DFT results

Q: What does DFT (LDA) give for IrLi2O6Os (R-3) (remark: doubtful: it includes the strain energy of another functional's geometry)?
A: The heat of formation is -1.74 eV atom⁻¹.

Q: What does rVV10 give for α-HgI2 (P42/nmc)?
A: The C13 is 14.96 GPa, the C33 is 20.00 GPa, the C44 is 6.35 GPa and the Poisson's ratio from the Hill-averaged bulk and shear moduli is 0.364.
Experiment gives HgI2 (P42/nmc) a Poisson's ratio of 0.328 (tetragonal, 293 K, Hill average of single-crystal elastic constants, ultrasonic pulse).

Task: estimate the HSE06@PBE result for C6Si5Sn (P3m1) (-1% strain applied along the [1-100] axis).
Answer: calculated direct gap Eg,dir 3.351 eV

Q: What does DFT (PBEsol) give for As2NbSc (P-6m2) (at 7.5 gigapascals)?
A: The unit-cell parameter a is 3.579 angstrom, the c-axis lattice parameter is 12.67 angstrom, the volumetric mass density is 6.797 g/cm3 and the mean nearest-neighbour distance is 2.582 angstrom.